Computed values

Compound	Symmetry	Theory	Shear modulus [GPa]	Young's modulus [GPa]
Cu2HgSnTe4	I-4, tetragonal	r2SCAN+rVV10	20	54
NaHgAsO4	Cmcm, orthorhombic	r2SCAN	30	79